Simulation summary

| Compound | Case | Method | Remark | Result |
|---|---|---|---|---|
| interstitially incorporated Ti in amorphous NbN | relaxed from the largest voids, site-averaged | PBEsol on r²SCAN geometries | the same calculation in r2SCAN missed its lab check; a learned potential made the glass; some hops end in hardly any well; the glass settled further at some sites; single hops understate the barrier to diffusion | lowest barrier for a single hop 1.48 eV; E_sol at the saddle point of the easiest hop, referenced to bulk Ti -0.25 eV |
| interstitially incorporated Re in amorphous Ru50Ta50 | relaxed from the largest voids, site-averaged | RPBE on r²SCAN geometries | the same calculation in r2SCAN missed its lab check; a learned potential made the glass; single hops understate the barrier to diffusion | lowest barrier for a single hop 1.37 eV |
| interstitially incorporated Si in amorphous TaC | relaxed from the largest voids, site-averaged | RPBE on r²SCAN geometries | the same calculation in r2SCAN missed its lab check; a learned potential made the glass; the glass settled further at some sites; single hops understate the barrier to diffusion | lowest barrier for a single hop 1.37 eV; E_sol at the saddle point of the easiest hop, referenced to bulk Si 1.55 eV |
| interstitially incorporated V in amorphous Ti37Al27C36 | relaxed from the largest voids, site-averaged | RPBE on r²SCAN geometries | the same calculation in r2SCAN missed its lab check; a learned potential made the glass; the glass settled further at some sites; single hops understate the barrier to diffusion | lowest barrier for a single hop 0.90 eV; E_sol at the saddle point of the easiest hop, referenced to bulk V 1.23 eV |
| interstitially incorporated Bi in amorphous Ta36Si14N50 | relaxed from the largest voids, site-averaged | r²SCAN | this method missed its lab check; a learned potential made the glass; some hops end in hardly any well; the glass settled further at some sites; other atoms move most in some hops; single hops understate the barrier to diffusion | lowest barrier for a single hop 2.30 eV; E_sol at the saddle point of the easiest hop, referenced to bulk Bi 4.73 eV |
| interstitially incorporated Pt in amorphous Ta4N5 | relaxed from the largest voids, site-averaged | RPBE on r²SCAN geometries | the same calculation in r2SCAN missed its lab check; a learned potential made the glass; other atoms move most in some hops; some hops end in hardly any well; single hops understate the barrier to diffusion | lowest barrier for a single hop 1.55 eV; E_sol at the saddle point of the easiest hop, referenced to bulk Pt 1.88 eV |
| an extra Mg atom in amorphous WN | relaxed from the largest voids, mean over sites | r²SCAN | this method missed its lab check; a learned potential made the glass; the glass settled further at some sites; other atoms move most in some hops; single hops understate the barrier to diffusion | lowest barrier for a single hop 1.76 eV; E_sol at the saddle point of the easiest hop, referenced to bulk Mg 0.47 eV |
| interstitially incorporated V in amorphous Ru50Ta50 | relaxed from the largest voids, site-averaged | PBEsol on r²SCAN geometries | the same calculation in r2SCAN missed its lab check; a learned potential made the glass; single hops understate the barrier to diffusion | lowest barrier for a single hop 1.29 eV |